Relaxed structures from a DFT study of a Si vacancy near the interface of nitrided SiO2 on Si(110)

They can include metastable forms and reference structures, such as a clean host or a free molecule. Learned potentials proposed many of the starting structures, and made any amorphous part.

A periodic cell (H4N8O68Si154), relaxed in r2SCAN:
234
Lattice="10.8886 0 0 0 11.5491 0 -0.726 -0.4287 31.4864" pbc="T T T"
Si 1.326 7.84 0.531
Si 2.538 5.71 0.688
Si 7.757 1.844 0.88
Si 7.961 5.575 0.937
Si 6.678 7.56 0.911
Si 2.813 9.606 0.893
Si 6.54 11.412 0.918
Si 7.956 9.526 1.012
Si 1.236 11.421 0.997
Si 2.352 1.953 1.097
Si 1.086 3.927 1.124
Si 6.503 3.763 1.178
Si 10.757 7.699 2.562
Si 9.303 1.891 2.743
Si 3.84 5.79 2.74
Si 9.342 5.786 2.822
Si 5.316 7.611 2.838
Si 5.253 -0.032 2.889
Si 3.987 9.561 2.898
Si 9.345 9.58 2.887
Si 10.705 11.508 2.892
Si 3.801 1.847 2.966
Si 5.106 3.817 3.004
Si 10.619 3.841 2.981
Si 1.118 7.676 4.58
Si 2.485 5.781 4.686
Si 2.515 9.568 4.732
Si 1.15 -0.053 4.817
Si 6.676 -0.001 4.779
Si 7.99 1.959 4.762
Si 1.175 3.824 4.841
Si 7.986 5.744 4.775
Si 6.622 7.646 4.78
Si 7.985 9.568 4.8
Si 2.493 1.87 4.886
Si 6.524 3.879 4.868
Si 10.714 7.635 6.569
Si 3.909 9.627 6.639
Si 10.665 -0.064 6.715
Si 5.277 -0.013 6.679
Si 9.418 1.949 6.709
Si 9.37 5.703 6.698
Si 5.21 7.67 6.654
Si 9.328 9.546 6.721
Si 3.889 1.904 6.768
Si 5.08 3.943 6.796
Si 3.617 5.951 6.766
Si -0.008 3.89 6.867
Si 1.415 7.458 8.305
Si 2.53 9.517 8.531
Si 1.147 -0.11 8.611
Si 7.959 1.832 8.57
Si 6.565 3.758 8.607
Si 7.964 5.663 8.597
Si 6.551 7.555 8.583
Si 7.948 9.469 8.623
Si 6.624 11.43 8.611
Si 2.546 1.797 8.692
Si 1.469 3.894 8.873
Si 3.558 5.339 10.311
Si -0.038 7.455 10.335
Si 5.035 7.361 10.385
Si 9.331 1.766 10.489
Si 5.192 3.64 10.508
Si -0.17 3.678 10.543
Si 9.366 5.615 10.497
Si 3.855 9.404 10.47
Si 9.398 9.391 10.473
Si 5.26 11.304 10.543
Si -0.214 11.37 10.516
Si 3.909 1.672 10.587
Si 6.5 7.456 12.317
Si 7.94 1.726 12.394
Si 6.591 3.665 12.397
Si 2.477 5.543 12.393
Si 7.951 5.602 12.406
Si 1.156 7.497 12.381
Si 2.514 9.431 12.408
Si 7.961 9.351 12.389
Si 1.144 11.35 12.442
Si 2.518 1.708 12.496
Si 1.122 3.627 12.489
Si 6.633 11.321 12.452
Si 9.252 1.694 14.342
Si -0.315 3.632 14.319
Si 5.222 3.635 14.297
Si 3.911 5.577 14.266
Si -0.216 7.509 14.327
Si 5.243 7.525 14.303
Si 3.898 9.461 14.32
Si -0.253 11.338 14.334
Si 3.888 1.692 14.422
Si 9.284 5.597 14.361
Si 9.291 9.409 14.364
Si 5.304 11.335 14.436
Si 1.098 3.662 16.147
Si 2.48 5.554 16.117
Si 6.574 3.631 16.189
Si 1.255 7.54 16.176
Si 6.658 7.564 16.196
Si 2.532 9.499 16.224
Si 1.053 -0.21 16.298
Si 2.405 1.734 16.286
Si 7.923 1.717 16.289
Si 7.897 5.583 16.282
Si 8.061 9.44 16.391
Si 6.598 11.305 16.461
Si 3.903 5.589 17.944
Si 5.196 7.515 17.983
Si -0.179 3.724 18.073
Si 5.21 3.668 18.068
Si 9.413 5.656 18.064
Si -0.008 7.452 18.122
Si 3.728 1.732 18.218
Si 9.306 1.818 18.182
Si 3.769 9.335 18.222
Si 5.064 -0.154 18.334
Si -0.273 -0.119 18.292
Si 9.471 9.327 18.358
O 0.921 3.943 19.299
O 6.314 3.982 19.289
H 8.443 1.877 19.397
O 3.18 5.781 19.414
O 2.726 8.87 19.43
O 5.928 7.423 19.452
O 0.707 0.196 19.578
O 9.043 5.894 19.683
N 0.636 7.053 19.745
O 8.611 8.995 19.734
O 5.603 0.353 19.866
N 3.141 1.388 19.883
Si 1.828 8.037 20.521
Si 1.639 1.016 20.609
Si 10.261 6.306 20.717
Si 4.597 1.256 20.823
Si 1.023 3.88 20.922
Si 5.987 4.013 20.886
Si 3.424 5.646 21.014
Si 5.896 7.107 21.034
O 4.95 2.81 21.099
O 0.867 2.304 21.262
N 5.17 5.518 21.309
Si 8.526 8.437 21.263
O 2.489 4.387 21.439
O 1.08 9.205 21.375
O 7.404 7.298 21.506
N -0.246 4.856 21.59
O 7.33 3.553 21.686
N 2.805 7.13 21.677
O 9.817 7.541 21.682
O 1.985 0.082 21.866
O 5.121 8.273 21.861
O 8.283 9.748 22.157
O 4.644 0.635 22.307
O 8.233 0.897 22.309
Si 1.686 10.194 22.497
Si 7.8 2.418 22.774
Si 3.787 8.103 22.762
O 3.059 9.519 23.027
Si 8.03 11.015 23.108
Si 9.99 4.504 23.162
O 9.166 3.094 23.358
O 8.958 5.656 23.636
Si 5.5 0.753 23.678
O 6.469 2.1 23.71
O 0.649 10.411 23.683
O 6.522 11.036 23.715
O 0.456 4.494 24.066
O 4.215 7.564 24.234
O 9.04 10.855 24.352
O 6.74 6.872 24.511
O 4.414 0.697 24.888
Si 8.15 6.185 24.942
Si -0.351 10.637 24.901
Si 5.323 7.004 25.282
Si 0.914 5.217 25.431
O 0.787 6.853 25.394
O 9.046 7.334 25.64
O 0.024 0.433 25.729
O 4.824 5.545 25.712
O 2.384 4.67 25.837
H 7.874 5.074 25.861
O -0.211 9.338 25.864
Si -0.376 7.752 26.145
Si 4.13 -0.038 26.303
O 4.956 10.145 26.301
O -0.245 4.799 26.486
Si 3.818 4.715 26.628
O 5.539 7.772 26.708
O 2.599 11.104 26.702
O 4.625 3.319 26.844
Si -0.456 0.835 27.222
O 8.943 0.199 27.377
Si 5.606 9.212 27.435
O 4.72 0.847 27.513
O -0.467 2.417 27.476
O -0.292 7.486 27.741
O 7.127 9.716 27.665
Si -0.192 3.96 27.849
Si 4.835 2.33 28.112
O 3.563 5.36 28.098
Si 1.88 10.773 28.133
O 0.593 0.18 28.278
O 1.482 9.225 28.387
Si 8.191 10.706 28.36
O 1.268 4.176 28.486
O 9.618 4.578 28.885
O 4.787 9.262 28.865
O 6.194 2.326 28.993
Si 0.682 7.919 28.954
O 9.345 9.783 29.012
O 3.633 2.739 29.094
Si 2.305 5.25 29.125
O 1.739 6.745 29.238
O 2.94 11.1 29.332
O 7.442 0.038 29.49
O 8.604 2.434 29.788
Si 7.26 1.574 29.987
Si 3.982 10.063 30.045
Si 9.127 3.887 30.26
H 2.683 1.027 30.531
N -0.107 8.086 30.491
Si 9.673 9.404 30.545
Si 3.423 3.149 30.643
N 2.632 4.694 30.714
O 8.056 4.846 31.003
O 3.102 9.123 31.044
O 4.96 10.95 30.976
N 2.616 1.78 31.21
O -0.527 3.57 31.229
H 5.077 7.162 31.189
O 8.278 9.002 31.232
O -0.565 10.725 31.243
O 4.862 3.409 31.308

A periodic cell (H4N8O68Si154), relaxed in r2SCAN:
234
Lattice="10.8886 0 0 0 11.5491 0 -0.726 -0.4287 31.4864" pbc="T T T"
Si 1.326 7.723 0.542
Si 2.538 5.596 0.69
Si 7.743 1.715 0.866
Si 2.815 9.477 0.886
Si 6.539 11.278 0.938
Si 7.962 5.456 0.957
Si 6.666 7.431 0.961
Si 1.254 11.293 0.987
Si 2.362 1.834 1.078
Si 1.085 3.805 1.089
Si 7.956 9.389 1.053
Si 6.496 3.642 1.156
Si 10.786 7.548 2.623
Si 9.325 1.705 2.691
Si 3.822 5.646 2.751
Si 9.352 5.653 2.833
Si 10.6 3.683 2.926
Si 5.296 7.469 2.892
Si 3.953 9.406 2.912
Si 9.357 9.419 2.925
Si 5.227 11.349 2.893
Si 10.73 11.341 2.885
Si 3.788 1.695 2.962
Si 5.096 3.667 2.971
Si 7.985 1.724 4.665
Si 6.631 3.663 4.743
Si 2.477 5.591 4.702
Si 1.135 7.512 4.685
Si 1.131 3.655 4.792
Si 7.982 5.614 4.767
Si 6.602 7.497 4.843
Si 2.506 9.418 4.775
Si 7.995 9.392 4.847
Si 1.121 11.333 4.846
Si 6.642 11.347 4.779
Si 2.467 1.711 4.878
Si 9.306 1.742 6.641
Si 5.272 3.657 6.643
Si 3.87 5.552 6.637
Si 3.893 1.735 6.732
Si 10.668 3.669 6.702
Si 9.309 5.598 6.718
Si -0.138 7.461 6.711
Si 5.204 7.489 6.743
Si 3.872 9.432 6.702
Si 10.614 11.317 6.746
Si 5.25 11.353 6.695
Si 9.296 9.355 6.815
Si 2.492 1.695 8.625
Si 7.949 1.761 8.579
Si 1.181 3.651 8.585
Si 6.569 3.688 8.585
Si 7.917 5.621 8.641
Si 2.516 9.422 8.631
Si 1.127 11.336 8.624
Si 6.601 11.371 8.632
Si 2.748 5.391 8.708
Si 1.306 7.399 8.664
Si 7.854 9.368 8.718
Si 6.393 7.429 8.785
Si 4.983 3.855 10.297
Si -0.23 -0.118 10.538
Si 3.867 1.8 10.522
Si 9.332 1.837 10.493
Si -0.161 3.755 10.502
Si 9.327 5.663 10.535
Si -0.166 7.571 10.517
Si 5.246 -0.126 10.554
Si 3.847 9.519 10.571
Si 9.319 9.487 10.562
Si 4.917 7.424 10.791
Si 2.842 5.987 12.218
Si 7.878 1.915 12.339
Si 6.441 3.857 12.261
Si 1.357 3.952 12.305
Si 7.91 5.715 12.427
Si 1.202 7.684 12.438
Si 6.607 -0.055 12.478
Si 1.133 0.008 12.456
Si 2.539 1.902 12.46
Si 6.558 7.647 12.471
Si 7.954 9.549 12.484
Si 2.496 9.649 12.476
Si -0.169 3.862 14.182
Si -0.256 -0.004 14.335
Si 9.291 1.945 14.25
Si 5.219 3.803 14.266
Si 9.31 5.733 14.343
Si 3.953 5.778 14.284
Si 3.885 1.863 14.414
Si -0.196 7.655 14.359
Si 5.288 7.704 14.429
Si 3.914 9.628 14.37
Si 9.337 9.592 14.398
Si 5.301 -0.036 14.459
Si 1.123 3.818 16.107
Si 2.499 5.709 16.113
Si 7.983 1.907 16.234
Si 6.585 3.78 16.162
Si 1.272 7.688 16.201
Si 2.519 9.665 16.245
Si 1.046 -0.033 16.303
Si 2.42 1.89 16.286
Si 7.934 5.712 16.279
Si 6.725 7.719 16.276
Si 6.651 -0.065 16.445
Si 8.105 9.605 16.417
Si 3.936 5.713 17.935
Si -0.148 3.845 18.048
Si 5.22 7.647 18.013
Si 5.226 3.784 18.058
Si 9.445 5.77 18.061
Si 0.014 7.572 18.136
Si 3.739 1.851 18.222
Si 9.324 1.96 18.159
Si 3.784 9.468 18.218
Si -0.27 0.011 18.306
Si 5.103 -0.018 18.319
Si 9.496 9.451 18.379
H 8.43 2.054 19.349
O 0.956 4.019 19.278
O 6.322 4.072 19.294
O 3.207 5.881 19.405
O 2.766 8.976 19.44
O 5.875 7.576 19.516
O 0.712 0.299 19.594
O 9.069 5.994 19.679
N 0.665 7.146 19.747
O 8.626 9.081 19.74
O 5.637 0.471 19.858
N 3.158 1.462 19.885
Si 1.863 8.129 20.518
Si 1.659 1.098 20.624
Si 10.29 6.391 20.716
Si 4.614 1.341 20.825
Si 1.049 3.963 20.905
Si 5.994 4.09 20.891
Si 3.447 5.734 21.005
O 4.945 2.897 21.108
Si 5.906 7.193 21.079
O 0.897 2.393 21.269
N 5.187 5.597 21.318
Si 8.545 8.503 21.262
O 2.51 4.477 21.424
O 1.108 9.288 21.374
O 7.433 7.354 21.499
N -0.227 4.928 21.573
O 7.325 3.602 21.693
N 2.835 7.218 21.67
O 9.843 7.62 21.686
O 1.995 0.157 21.884
O 5.165 8.336 21.964
O 8.29 9.802 22.164
O 4.658 0.697 22.3
O 8.233 0.941 22.322
Si 1.704 10.264 22.51
Si 7.793 2.462 22.779
Si 3.792 8.159 22.8
Si 10 4.541 23.136
O 3.068 9.58 23.062
Si 8.035 11.059 23.122
O 9.168 3.137 23.34
O 8.975 5.698 23.616
Si 5.498 0.784 23.684
O 6.465 2.136 23.722
O 0.65 10.447 23.687
O 6.525 11.073 23.72
O 0.463 4.489 24.042
O 4.178 7.563 24.263
O 9.042 10.883 24.366
O 6.716 6.842 24.494
O 4.406 0.667 24.887
Si 8.135 6.167 24.925
Si -0.353 10.622 24.91
Si 5.3 6.963 25.275
Si 0.903 5.173 25.431
O 0.765 6.808 25.404
O 4.8 5.498 25.687
O 9.015 7.295 25.676
O 0.045 0.39 25.767
O 2.37 4.619 25.842
H 7.859 5.02 25.799
O -0.229 9.293 25.838
Si -0.395 7.711 26.151
Si 4.13 -0.096 26.294
O 4.957 10.087 26.285
O -0.258 4.725 26.473
Si 3.811 4.661 26.619
O 5.532 7.706 26.708
O 2.604 11.036 26.716
O 4.626 3.267 26.832
Si -0.444 0.771 27.259
O 8.964 0.115 27.404
Si 5.605 9.15 27.422
O 4.725 0.785 27.502
O -0.468 2.351 27.507
O 7.129 9.645 27.643
O -0.292 7.437 27.744
Si -0.205 3.902 27.847
Si 4.835 2.269 28.095
O 3.563 5.293 28.096
Si 1.89 10.703 28.151
O 0.609 0.116 28.312
O 1.478 9.159 28.408
Si 8.189 10.62 28.364
O 1.253 4.13 28.485
O 9.588 4.505 28.875
O 4.79 9.181 28.852
O 6.195 2.258 28.975
Si 0.681 7.845 28.966
O 9.318 9.681 29.037
O 3.624 2.662 29.074
Si 2.308 5.18 29.126
O 1.748 6.678 29.248
O 2.957 11.013 29.349
O 7.417 -0.049 29.478
O 8.592 2.342 29.798
Si 7.241 1.486 29.977
Si 3.986 9.953 30.049
Si 9.125 3.795 30.252
H 2.737 0.93 30.534
N -0.119 7.977 30.503
Si 3.432 3.063 30.628
Si 9.657 9.291 30.564
N 2.638 4.605 30.711
O 8.069 4.744 31.028
O 3.108 9.002 31.038
O 4.97 10.815 30.992
N 2.644 1.686 31.208
O -0.493 3.474 31.174
O 4.889 3.32 31.263
H 5.045 7.039 31.254
O 8.273 8.879 31.268
O -0.573 10.61 31.254

A periodic cell (H4N8O68Si154), relaxed in r2SCAN:
234
Lattice="10.8886 0 0 0 11.5491 0 -0.726 -0.4287 31.4864" pbc="T T T"
Si 1.334 7.772 0.554
Si 2.551 5.643 0.713
Si 7.755 1.762 0.898
Si 2.817 9.534 0.9
Si 6.545 11.326 0.945
Si 7.967 5.496 0.972
Si 6.683 7.481 0.952
Si 1.25 11.347 1.016
Si 2.355 1.888 1.107
Si 1.09 3.862 1.117
Si 7.973 9.443 1.052
Si 6.515 3.682 1.257
Si 10.789 7.602 2.63
Si 9.32 1.781 2.739
Si 3.848 5.694 2.77
Si 9.35 5.701 2.855
Si 5.306 7.531 2.873
Si 3.964 9.47 2.917
Si 9.37 9.489 2.927
Si 5.226 11.421 2.894
Si 10.735 11.417 2.917
Si 3.808 1.774 2.98
Si 10.614 3.748 2.957
Si 5.132 3.731 3.114
Si 7.971 1.811 4.722
Si 2.512 5.654 4.724
Si 1.149 7.573 4.68
Si 1.159 3.72 4.814
Si 7.975 5.668 4.795
Si 6.617 7.567 4.809
Si 2.515 9.486 4.776
Si 7.973 9.488 4.817
Si 6.631 11.434 4.78
Si 2.518 1.8 4.912
Si 1.161 11.428 4.861
Si 6.605 3.739 4.976
Si 10.676 7.577 6.642
Si 9.303 1.819 6.678
Si 10.679 3.727 6.713
Si 3.897 5.634 6.674
Si 9.324 5.645 6.715
Si 5.244 7.567 6.706
Si 3.903 9.501 6.683
Si 9.308 9.497 6.74
Si 5.263 11.43 6.71
Si 10.653 11.421 6.745
Si 3.918 1.817 6.804
Si 5.291 3.737 7.011
Si 6.605 -0.11 8.65
Si 7.962 1.819 8.644
Si 1.162 3.711 8.605
Si 2.506 5.641 8.567
Si 1.17 7.598 8.564
Si 6.609 7.561 8.624
Si 2.541 9.503 8.592
Si 1.164 11.412 8.625
Si 2.523 1.787 8.683
Si 7.99 5.647 8.669
Si 7.946 9.497 8.655
Si 6.641 3.753 9.106
Si 9.389 1.763 10.502
Si -0.187 3.723 10.515
Si 3.821 5.622 10.487
Si 9.4 5.695 10.535
Si 5.23 7.519 10.515
Si -0.16 7.61 10.507
Si 3.88 9.511 10.52
Si -0.17 11.387 10.539
Si 5.225 -0.056 10.559
Si 3.872 1.907 10.58
Si 9.323 9.502 10.557
Si 6.623 3.732 11.916
Si 7.954 1.806 12.348
Si 1.155 3.708 12.432
Si 2.5 5.647 12.397
Si 7.962 5.642 12.384
Si 1.164 7.604 12.44
Si 6.608 7.574 12.41
Si 1.158 -0.141 12.462
Si 6.603 -0.111 12.467
Si 2.515 1.774 12.47
Si 2.546 9.507 12.452
Si 7.954 9.502 12.473
Si 5.263 3.706 14.005
Si 3.938 5.638 14.243
Si -0.241 -0.12 14.34
Si 9.261 1.791 14.312
Si -0.281 3.713 14.277
Si 5.263 7.592 14.328
Si 3.93 9.534 14.35
Si 5.299 -0.116 14.447
Si 3.904 1.794 14.373
Si 9.288 5.645 14.35
Si -0.228 7.578 14.352
Si 9.312 9.511 14.404
Si 6.557 3.695 16.024
Si 1.112 3.727 16.125
Si 2.509 5.604 16.096
Si 1.27 7.588 16.175
Si 6.681 7.62 16.207
Si 2.528 9.561 16.223
Si 1.079 -0.122 16.286
Si 2.436 1.819 16.257
Si 7.927 1.802 16.253
Si 7.903 5.625 16.263
Si 8.066 9.508 16.408
Si 6.613 -0.167 16.453
Si 3.922 5.636 17.92
Si 5.216 3.711 17.977
Si 5.208 7.566 17.977
Si -0.164 3.768 18.055
Si 9.421 5.69 18.052
Si 0.005 7.488 18.116
Si 3.741 1.779 18.197
Si 9.306 1.878 18.152
Si 3.772 9.38 18.211
Si -0.264 -0.06 18.272
Si 5.075 -0.11 18.318
Si 9.491 9.375 18.352
O 6.332 3.998 19.203
O 0.932 3.96 19.287
H 8.446 1.937 19.369
O 3.19 5.801 19.388
O 2.744 8.905 19.428
O 5.931 7.491 19.451
O 0.698 0.249 19.572
O 9.059 5.921 19.675
N 0.651 7.08 19.735
O 8.643 9.033 19.733
O 5.607 0.374 19.858
N 3.149 1.422 19.862
Si 1.848 8.059 20.511
Si 1.651 1.046 20.599
Si 10.28 6.331 20.708
Si 4.604 1.286 20.805
Si 6.016 4.031 20.809
Si 1.045 3.905 20.911
O 4.971 2.84 21.044
Si 3.451 5.664 20.985
Si 5.917 7.132 21.022
O 0.892 2.332 21.268
N 5.202 5.534 21.256
Si 8.547 8.459 21.255
O 2.515 4.41 21.419
O 1.097 9.217 21.375
O 7.429 7.315 21.485
O 7.352 3.554 21.616
N -0.222 4.883 21.582
N 2.833 7.147 21.655
O 9.837 7.564 21.677
O 2.004 0.091 21.842
O 5.151 8.279 21.883
O 8.29 9.761 22.156
O 4.643 0.682 22.299
O 8.246 0.91 22.289
Si 1.706 10.21 22.49
Si 7.806 2.436 22.732
Si 3.802 8.109 22.76
O 3.076 9.528 23.024
Si 10.004 4.516 23.146
Si 8.043 11.034 23.099
O 9.166 3.114 23.324
O 8.978 5.671 23.628
Si 5.508 0.78 23.668
O 6.477 2.129 23.677
O 0.672 10.431 23.68
O 6.532 11.065 23.699
O 0.461 4.476 24.063
O 4.212 7.549 24.231
O 9.056 10.867 24.34
O 6.737 6.842 24.51
O 4.438 0.696 24.895
Si 8.152 6.162 24.938
Si -0.341 10.622 24.895
Si 5.317 6.977 25.277
Si 0.914 5.18 25.44
O 0.783 6.816 25.407
O 0.04 0.398 25.75
O 4.809 5.521 25.711
O 9.037 7.3 25.669
H 7.878 5.029 25.83
O -0.212 9.304 25.837
O 2.382 4.629 25.852
Si -0.377 7.723 26.151
Si 4.156 -0.053 26.308
O 4.984 10.131 26.301
O -0.245 4.752 26.492
Si 3.817 4.685 26.639
O 5.534 7.744 26.702
O 2.627 11.078 26.719
O 4.638 3.298 26.866
Si -0.442 0.789 27.244
O 8.961 0.145 27.398
Si 5.614 9.18 27.434
O 4.744 0.826 27.525
O -0.46 2.37 27.497
O -0.282 7.465 27.749
O 7.139 9.665 27.674
Si -0.197 3.918 27.86
Si 4.856 2.306 28.132
O 3.558 5.323 28.111
Si 1.902 10.732 28.146
O 0.612 0.136 28.295
O 1.497 9.185 28.403
Si 8.198 10.656 28.376
O 1.259 4.14 28.507
O 9.594 4.523 28.884
O 4.79 9.216 28.86
O 6.214 2.303 29.018
Si 0.69 7.879 28.97
O 9.344 9.732 29.042
O 3.664 2.71 29.127
Si 2.306 5.205 29.144
O 1.742 6.701 29.258
O 2.958 11.052 29.35
O 7.434 -0.011 29.495
O 8.623 2.363 29.825
Si 7.264 1.521 30.008
Si 3.991 10 30.056
Si 9.133 3.829 30.269
H 2.665 0.975 30.522
N -0.104 8.027 30.51
Si 9.673 9.342 30.571
Si 3.423 3.095 30.677
N 2.642 4.646 30.731
O 8.059 4.765 31.036
O 4.981 10.864 30.994
O 3.11 9.058 31.052
N 2.598 1.721 31.207
O -0.487 3.539 31.202
H 5.084 7.093 31.228
O 8.281 8.93 31.26
O -0.568 10.661 31.275
O 4.828 3.336 31.418

A periodic cell (H4N8O68Si154, charge +1, net moment 1 μB), relaxed in r2SCAN:
234
Lattice="10.8886 0 0 0 11.5491 0 -0.726 -0.4287 31.4864" pbc="T T T"
Si 1.335 7.773 0.537
Si 2.543 5.644 0.699
Si 7.754 1.77 0.871
Si 7.963 5.511 0.942
Si 6.667 7.486 0.935
Si 2.817 9.534 0.883
Si 6.546 11.334 0.926
Si 7.961 9.443 1.035
Si 1.248 11.345 0.982
Si 2.354 1.886 1.076
Si 1.086 3.861 1.095
Si 6.507 3.695 1.168
Si 10.789 7.608 2.61
Si 9.323 1.78 2.704
Si 3.826 5.709 2.782
Si 9.353 5.714 2.823
Si 10.61 3.754 2.94
Si 5.298 7.536 2.862
Si 3.96 9.476 2.904
Si 9.36 9.486 2.909
Si 5.228 11.422 2.878
Si 10.726 11.413 2.881
Si 3.796 1.769 2.951
Si 5.105 3.737 2.987
Si 7.978 1.812 4.681
Si 1.139 7.586 4.668
Si 1.149 3.73 4.806
Si 6.608 3.747 4.784
Si 2.489 5.672 4.762
Si 7.979 5.681 4.755
Si 6.606 7.57 4.803
Si 2.507 9.492 4.756
Si 7.983 9.482 4.815
Si 1.144 11.424 4.822
Si 6.635 11.432 4.766
Si 2.487 1.792 4.868
Si 10.703 7.565 6.646
Si 3.89 1.808 6.74
Si 9.309 1.826 6.651
Si 5.241 3.742 6.7
Si 10.687 3.745 6.713
Si 9.324 5.66 6.692
Si 5.221 7.579 6.702
Si 3.87 9.507 6.677
Si 9.33 9.495 6.743
Si 5.243 11.425 6.68
Si 10.659 11.428 6.723
Si 3.86 5.659 6.764
Si 6.583 -0.116 8.617
Si 2.514 1.792 8.644
Si 7.934 1.807 8.588
Si 1.16 3.724 8.644
Si 6.571 3.773 8.616
Si 7.961 5.673 8.617
Si 1.173 7.573 8.616
Si 6.583 7.582 8.611
Si 2.512 9.508 8.598
Si 7.95 9.506 8.642
Si 1.144 11.43 8.624
Si 2.524 5.627 8.777
Si -0.211 -0.119 10.539
Si 9.3 1.8 10.501
Si -0.232 3.712 10.517
Si 5.226 3.687 10.525
Si 9.323 5.661 10.535
Si -0.225 7.601 10.511
Si 5.255 7.636 10.53
Si 3.856 9.516 10.522
Si 5.249 -0.122 10.559
Si 3.852 1.809 10.573
Si 9.304 9.526 10.56
Si 2.555 5.63 12.174
Si 7.934 1.798 12.405
Si 1.173 3.728 12.389
Si 6.581 3.763 12.418
Si 7.952 5.683 12.449
Si 1.188 7.572 12.387
Si 6.601 7.611 12.431
Si 2.52 9.514 12.448
Si 1.145 -0.119 12.459
Si 6.586 -0.11 12.502
Si 2.517 1.785 12.506
Si 7.97 9.524 12.495
Si 3.919 5.665 14.152
Si 9.285 1.803 14.333
Si -0.255 3.738 14.275
Si 5.216 3.715 14.31
Si 5.25 7.61 14.334
Si -0.22 -0.108 14.363
Si 3.876 1.781 14.443
Si 9.313 5.672 14.375
Si -0.176 7.573 14.354
Si 3.905 9.544 14.355
Si 9.35 9.516 14.404
Si 5.286 -0.117 14.478
Si 1.123 3.749 16.129
Si 2.513 5.632 16.059
Si 6.586 3.707 16.193
Si 1.283 7.61 16.198
Si 6.679 7.633 16.214
Si 2.537 9.58 16.248
Si 1.069 -0.118 16.328
Si 2.416 1.819 16.313
Si 7.952 1.805 16.282
Si 7.916 5.65 16.29
Si 8.085 9.509 16.408
Si 6.627 -0.161 16.468
Si 3.938 5.648 17.919
Si 5.218 7.581 17.995
Si 5.23 3.722 18.078
Si -0.159 3.79 18.061
Si 9.43 5.716 18.072
Si 0.013 7.505 18.137
Si 3.742 1.794 18.24
Si 9.323 1.891 18.183
Si 3.785 9.4 18.234
Si -0.268 -0.056 18.314
Si 5.09 -0.09 18.345
Si 9.487 9.382 18.377
O 0.94 3.981 19.285
O 6.333 4.024 19.297
H 8.452 1.979 19.389
O 3.197 5.829 19.381
O 2.741 8.923 19.431
O 5.938 7.484 19.464
O 0.715 0.244 19.595
O 9.06 5.943 19.687
O 8.63 9.029 19.743
N 0.653 7.098 19.75
O 5.628 0.411 19.872
N 3.157 1.417 19.894
Si 1.846 8.085 20.525
Si 1.654 1.053 20.629
Si 10.28 6.346 20.727
Si 4.613 1.296 20.839
Si 1.041 3.922 20.913
Si 6 4.051 20.896
Si 3.441 5.691 20.989
Si 5.913 7.148 21.044
O 4.953 2.854 21.101
O 0.887 2.349 21.263
N 5.183 5.559 21.297
Si 8.543 8.468 21.275
O 2.51 4.431 21.411
O 1.097 9.249 21.377
O 7.426 7.323 21.506
N -0.23 4.889 21.584
O 7.334 3.577 21.697
N 2.828 7.171 21.66
O 9.838 7.58 21.692
O 1.992 0.118 21.887
O 5.144 8.31 21.877
O 8.29 9.776 22.163
O 4.658 0.666 22.316
O 8.239 0.918 22.322
Si 1.701 10.224 22.513
Si 7.804 2.438 22.787
Si 3.804 8.129 22.768
O 3.075 9.544 23.036
Si 8.04 11.036 23.125
Si 10.007 4.517 23.156
O 9.177 3.113 23.354
O 8.984 5.675 23.633
Si 5.508 0.768 23.695
O 6.474 2.119 23.725
O 0.663 10.414 23.701
O 6.531 11.054 23.727
O 0.478 4.485 24.051
O 4.221 7.558 24.229
O 9.052 10.861 24.363
O 6.742 6.844 24.506
O 4.414 0.683 24.896
Si 8.154 6.163 24.943
Si -0.344 10.619 24.918
Si 5.323 6.977 25.274
Si 0.92 5.186 25.432
O 0.787 6.822 25.401
O 4.809 5.521 25.698
O 9.039 7.298 25.678
O 0.042 0.402 25.759
H 7.874 5.028 25.83
O 2.383 4.631 25.851
O -0.217 9.305 25.864
Si -0.374 7.719 26.156
Si 4.133 -0.069 26.306
O 4.958 10.113 26.294
O -0.245 4.751 26.475
Si 3.822 4.685 26.629
O 5.541 7.736 26.703
O 2.605 11.068 26.719
O 4.641 3.294 26.845
Si -0.442 0.798 27.25
O 8.959 0.154 27.399
Si 5.61 9.176 27.425
O 4.728 0.812 27.515
O -0.455 2.378 27.503
O 7.131 9.677 27.654
Si -0.196 3.929 27.849
O -0.268 7.443 27.75
Si 4.844 2.297 28.106
O 3.567 5.322 28.105
Si 1.889 10.735 28.151
O 0.604 0.141 28.309
O 1.487 9.189 28.414
Si 8.195 10.655 28.362
O 1.255 4.165 28.504
O 9.592 4.537 28.869
O 4.793 9.213 28.857
O 6.202 2.286 28.99
Si 0.695 7.874 28.968
O 9.332 9.716 29.025
O 3.636 2.699 29.087
Si 2.314 5.215 29.136
O 1.765 6.715 29.275
O 2.954 11.052 29.35
O 7.439 -0.017 29.493
O 8.607 2.378 29.807
Si 7.258 1.52 29.98
Si 3.992 9.999 30.044
Si 9.125 3.841 30.247
H 2.719 0.971 30.529
N -0.111 8.019 30.505
Si 3.435 3.099 30.637
Si 9.664 9.332 30.552
N 2.645 4.644 30.727
O 8.061 4.792 31.013
O 3.119 9.055 31.048
O 4.977 10.87 30.984
N 2.637 1.724 31.208
O -0.504 3.539 31.193
H 5.058 7.094 31.22
O 4.883 3.353 31.29
O 8.277 8.921 31.254
O -0.576 10.654 31.252
